First-principles data

| Formula | Symmetry | Case | Functional | Result |
|---|---|---|---|---|
| rhombohedral FeCo₂NiSe₆ | R3 | neutral native Se interstitial, simulation box of 30 atoms | HSE06 | DOS within ~0.4 eV of E_F 0.293 states/eV per atom |
| Mg2Ga5 | I4/mmm | In substituting for Mg, 1 in 12 | HSE06 | DOS within ~0.4 eV of E_F 0.213 states/eV per atom |
| triclinic Pd₃Bi₂MnO₈ | P1̄ | - | r2SCAN | DOS within ~0.4 eV of E_F 0.166 states/eV per atom; spin polarization around the Fermi energy 13.85 %; largest local magnetic moment (spin contribution) 2.716 Bohr magnetons |
| tetragonal HfZr₂Pd | P4/mmm | - | HSE06 | DOS within ~0.4 eV of E_F 0.790 states/eV per atom |
| rhombohedral V₂O₃ | - | Li dopant on a vanadium site, 1-in-16 replacement | GAM | DOS within ~0.4 eV of E_F 0.644 states/eV per atom; spin polarization around the Fermi energy 99.19 %; net spin magnetic moment per cell 28 Bohr magnetons; largest local magnetic moment (spin contribution) 1.959 Bohr magnetons |
| monoclinic ordered InSb₂Te₀.₅Se₃.₅ | Pm | - | MS1 | DOS within ~0.4 eV of E_F 0.369 states/eV per atom |
| hexagonal HfRh₆Si₄ | P6̄m2 | - | r2SCAN+SOC | DOS within ~0.4 eV of E_F 0.385 states/eV per atom |
| ZrSe3 | - | sheet | PBEsol | DOS within ~0.4 eV of E_F 0.137 states/eV per atom |
| hexagonal TiGe₂ | P6₂22 | - | PBEsol | DOS within ~0.4 eV of E_F 0.450 states/eV per atom |
| tetragonal MgRh₂In | P4/mmm | - | HSE06 | DOS within ~0.4 eV of E_F 0.271 states/eV per atom |
| orthorhombic Ta₂AuAl | Immm | - | PBEsol | DOS within ~0.4 eV of E_F 0.588 states/eV per atom |
| cubic Fe₈Al₇Pt | Fd3̄m | large pair separation | r2SCAN | DOS within ~0.4 eV of E_F 0.904 states/eV per atom; spin polarization around the Fermi energy -62.27 %; net spin magnetic moment per cell 32.78 Bohr magnetons; largest local magnetic moment (spin contribution) 2.283 Bohr magnetons |
| PtAuBi2 | R-3m | neutral Au vacancy, 28-atom cell | MS1 | DOS within ~0.4 eV of E_F 0.439 states/eV per atom |
| tetragonal CrCoAl₅ | P4/mmm | - | r2SCAN | DOS within ~0.4 eV of E_F 0.367 states/eV per atom; spin polarization around the Fermi energy 3.37 %; largest local magnetic moment (spin contribution) 3.291 Bohr magnetons |
| cubic Fr₂KRuF₆ | Fm3̄m | neutral K on the Fr site, simulation box of 30 atoms | r2SCAN | DOS within ~0.4 eV of E_F 0.126 states/eV per atom; spin polarization around the Fermi energy -95.23 %; net spin magnetic moment per cell 3 Bohr magnetons; largest local magnetic moment (spin contribution) 0.722 Bohr magnetons |
| Ca3Mg2Al | Cmmm | neutral Al vacancy, 36-atom cell | HSE06 | DOS within ~0.4 eV of E_F 0.578 states/eV per atom |
| B20 PdAl | - | - | PBEsol | DOS within ~0.4 eV of E_F 0.272 states/eV per atom |
| triclinic SnGe₄Si | P1 | neutral vacant Sn site (next to 4 Ge), simulation box of 24 atoms | PBEsol | DOS within ~0.4 eV of E_F 0.210 states/eV per atom |
| orthorhombic LaAl | Cmcm | Sn dopant on an Al site (10-fold site), 1-in-16 replacement | rev-vdW-DF2 | DOS within ~0.4 eV of E_F 0.778 states/eV per atom |
| LaSc5Al4 | P4/mmm | Y substituting for La, 1 in 4 | HSE06 | DOS within ~0.4 eV of E_F 0.491 states/eV per atom |
| orthorhombic SrAg₂Al₅ | Immm | Cu dopant on an Ag site, 1-in-8 replacement | vdW-DF3-opt2 | DOS within ~0.4 eV of E_F 0.300 states/eV per atom |
| rhombohedral Sc₃C | R3̄m | neutral vacant C site, simulation box of 36 atoms | LDA | DOS within ~0.4 eV of E_F 1.288 states/eV per atom |
| TiNb5CoNi5 | Imm2 | - | PBEsol | DOS within ~0.4 eV of E_F 1.009 states/eV per atom |
| cubic Laves phase NbCr₂ | - | Sr dopant on a Nb site, 1-in-8 replacement | HISS | DOS within ~0.4 eV of E_F 0.481 states/eV per atom |
| cubic NbV₄In | F4̄3m | - | rVV10 | DOS within ~0.4 eV of E_F 1.255 states/eV per atom |
| cubic ZrNbAl₄ | F4̄3m | - | r2SCAN-L | DOS within ~0.4 eV of E_F 0.421 states/eV per atom |
| hexagonal Ni₂Ge | P6₃/mmc | Ru dopant on a Ge site, 1-in-12 replacement | r2SCAN | DOS within ~0.4 eV of E_F 0.618 states/eV per atom; spin polarization around the Fermi energy -6.25 %; net spin magnetic moment per cell 3.398 Bohr magnetons; largest local magnetic moment (spin contribution) 1.557 Bohr magnetons |
| CdI2-type TiTe₂ | - | - | HSE06+D3(BJ) | DOS within ~0.4 eV of E_F 0.300 states/eV per atom |
| CoIn2 | I4/mcm | - | LDA | DOS within ~0.4 eV of E_F 0.720 states/eV per atom |
| monoclinic Hf₄ZnN₂ | P2₁/m | - | PBEsol | DOS within ~0.4 eV of E_F 0.321 states/eV per atom |
| ScRhGe | P-62m | - | HSE06 | DOS within ~0.4 eV of E_F 0.271 states/eV per atom |
| Ba3SbO6 | R-3 | neutral O interstitial, 30-atom cell | LDA | DOS within ~0.4 eV of E_F 0.536 states/eV per atom |